Calculated properties

crystal & symmetry & case & theory & remark & maximum zone-center phonon frequency (no LO-TO splitting) [1/cm] \\
\hline
ordered PbS$_{0.5}$Se$_{0.5}$ & R$\bar{3}$m, No. 166 & (11$\bar{2}$0)-plane biaxial strain: +3%, cell clamped out of plane & PET-OMAD-S (machine-learned potential) & without LO-TO splitting & 170 \\
Fe$_{3}$Sb & Pm$\bar{3}$m, No. 221 & - & SevenNet-l3i5 (machine-learned potential) & without LO-TO splitting & 227 \\
B$_{3}$PAsSb & Imm2, No. 44 & - & DFT-LDA & without LO-TO splitting & 731 \\
Ge$_{5}$Si & P$\bar{6}$2m, No. 189 & - & GFN1-xTB (tight binding) & without LO-TO splitting & 371 \\
InGaNAs & R3m, No. 160 & - & GGA-PBE & without LO-TO splitting & 516 \\
PtPd$_{4}$NiSi$_{3}$ & Pm, No. 6 & - & SevenNet-0 (machine-learned potential) & doubtful: it relaxed to a cell whose proportions differ from the given one's by over 8%; without LO-TO splitting & 355 \\
GaAlNP & P3m1, No. 156 & uniaxial strain ε = +2.4% along [11$\bar{2}$0] & PET-OMat-S (machine-learned potential) & without LO-TO splitting & 644 \\
Cs$_{2}$LiIrC$_{6}$N$_{6}$ & Fm$\bar{3}$m, No. 225 & (001)-plane biaxial strain: +3.6%, cell clamped out of plane & GGA-PBEsol & without LO-TO splitting & 2208 \\
PbFCl-type CaFCl & - & - & SevenNet-l3i5 (machine-learned potential) & without LO-TO splitting & 326 \\
L10 TiGa & - & (001)-plane biaxial strain: +2.4%, cell clamped out of plane & GGA-PBEsol & without LO-TO splitting & 252 \\
TiMn5Sn2 & Amm2 & - & PET-OMat-S (machine-learned potential) & without LO-TO splitting & 283 \\
Hf2Cd & I4/mmm & - & PET-OMAD-S (machine-learned potential) & without LO-TO splitting & 141 \\
IrCo$_{2}$PtSi$_{4}$ & Pm, No. 6 & - & MACE-MPA-0 (machine-learned potential) & without LO-TO splitting & 400 \\
tungsten disulfide & - & atomically thin sheet & PW91 & without LO-TO splitting & 424 \\
ordered W$_{0.5}$Mo$_{0.5}$S$_{1.5}$Te$_{0.5}$ & P3m1, No. 156 & -1.5% equibiaxial strain in (0001) & PBE+D3(BJ) & without LO-TO splitting & 459 \\
AlBNSb & P$\bar{6}$m2, No. 187 & lattice fixed to that of AlBNAs & r2SCAN+D3(BJ)+SOC & without LO-TO splitting & 1184 \\